Calculated properties

formula & space group & case & functional & remark & result \\
\hline
tetragonal Ge₂PdYZn & I-4m2 & Zn_Pd×, 25 atoms per supercell & GGA-PBEsol & - & density of electronic states g(E) within roughly 0.4 eV on either side of the Fermi level 0.285 states/eV per atom \\
W2Mo3Se10 & - & P substituting for Se (site 2 of 5) in a sheet, 1 in 20 & HSE06 & - & valence band maximum below the vacuum level 5.56 eV \\
Rh3Sn4 & - & (100) film, about 12 Å thick, with Ni for the outermost Rh & WC & - & WF 3.85 eV \\
monoclinic BaCs₂S₄Sn₂ (010) & C2/m & 4.1 Å thin film & HISS & doubtful: it includes the strain energy of another functional's geometry & specific surface energy 0.19 J/m² \\
monoclinic Ag₈MgSr₃ & Cm & Mg_Sr× (next to 12 Ag, 3 Mg and 1 Sr), 36 atoms per supercell & r²SCAN+D3(BJ) & - & density of electronic states g(E) within roughly 0.4 eV on either side of the Fermi level 0.449 states/eV per atom \\
triclinic Ag₅In₄ & P-1 & Ag_In× (next to 9 Ag and 3 In), 36 atoms per supercell & HSE06 & - & density of electronic states g(E) within roughly 0.4 eV on either side of the Fermi level 0.287 states/eV per atom \\
monoclinic MgTe₄Y₂ (010) & C2/m & 10.6 Å thin film & LDA & - & valence band maximum below the vacuum level 5.33 eV \\
tetragonal Ag₃Al₅ & P-4m2 & Zn_Ag (next to 4 Ag and 8 Al), 1 of 12 replaced & HSE06 & doubtful & density of electronic states g(E) within roughly 0.4 eV on either side of the Fermi level 0.323 states/eV per atom \\
Ag4Al3 & I4mm & Pb substituting for Al (site 1 of 3), 1 in 15 & LDA & - & density of electronic states g(E) within roughly 0.4 eV on either side of the Fermi level 0.333 states/eV per atom \\
rhombohedral PtTe & R-3m & I_Te, 1 of 26 replaced & rVV10 & - & ΔE_sub 0.05 eV \\
tetragonal Sb₅Sc₄Ti (100) & I4/mmm & 8.1 Å thin film & r²SCAN & - & WF 4.14 eV \\
monoclinic Ge₂Mg₂O₈Sn & C2/m & - & HSE12s & - & theoretical E_gap 5.09 eV \\
orthorhombic Ag₃W₅ (100) & Immm & 8.3 Å thin film & TM & - & density of electronic states g(E) within roughly 0.2 eV on either side of the Fermi level 0.831 states/eV per atom \\
tetragonal Ta₈V & I4/mmm & Sc_Ta (14-fold site), 1 of 24 replaced & r²SCAN & - & density of electronic states g(E) within roughly 0.4 eV on either side of the Fermi level 1.350 states/eV per atom \\
monoclinic FKSe₂Zr & P2₁/m & I_Se (5-fold site), 1 of 16 replaced & LDA & doubtful: it includes the strain energy of another functional's geometry & ΔE_sub -0.25 eV \\
V3Rh7 & - & (100) film, about 13 Å thick ({110} on the underlying cubic axes), with Au for the outermost Rh & BEEF-vdW & - & density of electronic states g(E) within roughly 0.2 eV on either side of the Fermi level 1.004 states/eV per atom \\
monoclinic Al₃N₇Sc₄ & C2/m & Ge_Al (site 1 of 2), 1 of 9 replaced & GGA-PBEsol & - & ΔE_sub 3.28 eV \\
orthorhombic Bi₂InSbTe₆ & Imm2 & - & r²SCAN & doubtful: it includes the strain energy of another functional's geometry & formation energy -0.07 eV per atom \\
cubic N₁₂OP₆Zn₄ & I-43m & - & PBEsol+D3(BJ) & - & theoretical max. energy gap near EF 3.126 eV; theoretical HOMO-LUMO gap 3.126 eV \\
triclinic Cd₅SSeTe₃ & P1 & In_Cd (next to 1 S, 2 Se and 1 Te), 1 of 15 replaced & r²SCAN+SOC & doubtful: it includes the strain energy of another functional's geometry & ΔE_sub 0.95 eV \\
CaMgSb & I4/mmm & (100) surface, 6.6 Å film & r²SCAN & - & WF 3.59 eV \\
trigonal AlCo₂Si₂ & P-3m1 & Cu_Co, 1 of 12 replaced & HSE06 & - & density of electronic states g(E) within roughly 0.4 eV on either side of the Fermi level 0.191 states/eV per atom \\
tetragonal Cu₂LaZn₂ & I4/mmm & - & r²SCAN-L & - & density of electronic states g(E) within roughly 0.4 eV on either side of the Fermi level 0.656 states/eV per atom \\
tetragonal Cu₂GaTi₃ & P4/mmm & Al_Ga, 1 of 4 replaced & LDA & doubtful: it includes the strain energy of another functional's geometry & ΔE_sub 0.20 eV \\